Calculated properties

crystal  space group  case  functional  work function [eV]
Hf<sub>2</sub>B<sub>3</sub>  Cmcm  (100) surface, thickness t = 3.4 Å  DFT (PBEsol)  4.17
CuSn<sub>2</sub>As<sub>3</sub>  Cc  (010) surface, thickness t = 6.2 Å  DFT (PBEsol)  4.80
BaIrIn<sub>2</sub>  Cmcm  (001) surface, thickness t = 16.1 Å  DFT (PBEsol)  3.64
TiRh<sub>5</sub>Ga<sub>4</sub>  P4/mmm  (101) surface, thickness t = 11.5 Å  HISS  4.05